First-principles data

ion-pair production in the gas phase (e + SeHI → SeH⁺ + I⁻ + e) | PBE0-D3(BJ)//ωB97X-D3(BJ) (remark: not checked against measurements) | thermochemical reaction threshold ΔE(0 K): 8.60 eV
the gas-phase dissociative electron attachment e⁻ + Rh(C5Me5) → Rh + C5Me5⁻ | ωB97M-V//ωB97X-D3(BJ) (remark: not checked against measurements; a ground state's spin is unsure; an atom's spin-orbit lowering may be too small) | thermochemical reaction threshold ΔE(0 K): 1.79 eV
the gas-phase dissociative ionization e⁻ + SnF(OH)3 → Sn(OH)3 + F⁺ + 2 e⁻ | B2GP-PLYP-D3(BJ)//ωB97X-D3(BJ) (remark: not checked against measurements) | thermochemical reaction threshold ΔE(0 K): 22.14 eV
neutral loss of NH2 on electron ionization of gaseous SnCl(NH2) (products: SnCl⁺ + NH2 + 2 e⁻) | ωB97M-V//ωB97X-D3(BJ) (remark: not checked against measurements) | thermochemical reaction threshold ΔE(0 K): 10.40 eV
the gas-phase ion-pair formation e⁻ + BuPO3H2 → CH3CHCH2CH2P(O)(OH)2⁺ (rearranged) + H⁻ + e⁻, parent molecule: butylphosphonic acid | B2GP-PLYP-D3(BJ)//ωB97X-D3(BJ) (remark: not checked against measurements) | thermochemical reaction threshold ΔE(0 K): 9.21 eV
electron-attachment-induced fragmentation of vapor-phase MnOF into MnO⁻ and neutral F | PBE0-D3(BJ)//ωB97X-D3(BJ) (remark: not checked against measurements) | thermochemical reaction threshold ΔE(0 K): 3.55 eV
gas-phase dissociative electron attachment e⁻ + PPhCl2 → PPhCl⁻ + Cl | r2SCAN-D4//ωB97X-D3(BJ) (remark: not checked against measurements) | thermochemical reaction threshold ΔE(0 K): 1.58 eV
ion-pair production in the gas phase (e + SiH3(NSi2H6) → SiH2(NSi2H6)⁺ + H⁻ + e) | CCSD(T)//ωB97X-D3(BJ) (remark: not checked against measurements) | thermochemical reaction threshold ΔE(0 K): 9.74 eV
gas-phase dissociative electron attachment e⁻ + SiMe(vinyl) → Si(vinyl)⁻ + CH3 | ωB97M-V//ωB97X-D3(BJ) (remark: not checked against measurements) | thermochemical reaction threshold ΔE(0 K): 2.24 eV
dissociation of an isolated GeH2Br2 molecule into GeH2Br and Br⁻ upon capture of a free electron | ωB97M-V//ωB97X-D3(BJ) (remark: not checked against measurements) | thermochemical reaction threshold ΔE(0 K): 0.11 eV
gas-phase ion-pair formation e⁻ + SiMeF3 → SiF3⁻ + CH3⁺ + e⁻ | B2GP-PLYP-D3(BJ)//ωB97X-D3(BJ) (remark: not checked against measurements) | thermochemical reaction threshold ΔE(0 K): 11.74 eV
SiF(OSiH3)⁺ + F + 2e⁻ channel in electron ionization of gaseous SiF2(OSiH3) | ωB97M-V//ωB97X-D3(BJ) (remark: not checked against measurements) | thermochemical reaction threshold ΔE(0 K): 13.89 eV